Calculated properties

PBEsol+DMFT predicts that Mg4PdRh (space group Cmmm) has a max. long-lived d moment (PM state) of 0.047 μ_B, a maximum short-time (τ = 0) d-shell moment of 0.887 μ_B and a quasiparticle mass renormalization of 1.027.
PBEsol+DMFT predicts that Pt5NiAu4 (space group P4/mmm, no. 123) has a max. long-lived d moment (PM state) of 0.436 μ_B, a maximum short-time (τ = 0) d-shell moment of 1.058 μ_B and a quasiparticle mass renormalization of 1.282.